Computed values

EuPtH6 (R-3m) | r2SCAN meta-GGA | occupation n_5d per Eu atom 1.3 | centroid of the occupied Eu 5d PDOS (E_F = 0) -5.29 eV | occupation n_4f per Eu atom 6.9 | centroid of the occupied Eu 4f PDOS (E_F = 0) -0.22 eV | occupation n_5d per Pt atom 8.7 | centroid of the occupied Pt 5d PDOS (E_F = 0) -5.80 eV
Ba2Sn2Bi2As (C2/m) | r²SCAN+rVV10 | D(E_F) with spin-orbit interaction 0.40 per eV per atom